{"formula": "Co-Ag-Cu compound Co₂Ag₂Cu", "sg": "No. 107", "xc": "PET-OMat-S (machine-learned potential)", "softest optical mode frequency at q = 0 (negative if unstable) [cm^-1]": 78.93}